Mg₂Ga₂Se₂S₃ (space group P-3m1, #164), electrons in the conduction band; r2SCAN + spin-orbit coupling; S at carrier concentration 1e+18 cm⁻³ and T = 600 K -411 uV/K; S at carrier concentration 1e+19 cm⁻³ and T = 600 K -229 uV/K; S at carrier concentration 1e+20 cm⁻³ and T = 600 K -129 uV/K
BaTi₆O₁₃ (barium hexatitanate) (space group P-1, #2), electrons in the conduction band; r2SCAN + spin-orbit coupling (remark: The electrons are so heavy that they may hop rather than move in bands, which the calculation assumes); S at carrier concentration 1e+18 cm⁻³ and T = 600 K -791 uV/K; S at carrier concentration 1e+19 cm⁻³ and T = 600 K -592 uV/K; S at carrier concentration 1e+20 cm⁻³ and T = 600 K -394 uV/K; S at carrier concentration 1e+21 cm⁻³ and T = 600 K -196 uV/K
NaZnZr₂F₁₁ (space group C2/m, #12), free holes; r2SCAN + spin-orbit coupling; S at carrier concentration 1e+18 cm⁻³ and T = 600 K 780 uV/K; S at carrier concentration 1e+19 cm⁻³ and T = 600 K 582 uV/K; S at carrier concentration 1e+20 cm⁻³ and T = 600 K 383 uV/K; S at carrier concentration 1e+21 cm⁻³ and T = 600 K 182 uV/K
TaSbO₄ (space group Pnna, #52), electrons in the conduction band; HSE06 + spin-orbit coupling; S at carrier concentration 1e+18 cm⁻³ and T = 600 K -730 uV/K; S at carrier concentration 1e+19 cm⁻³ and T = 600 K -532 uV/K; S at carrier concentration 1e+20 cm⁻³ and T = 600 K -336 uV/K; S at carrier concentration 1e+21 cm⁻³ and T = 600 K -152 uV/K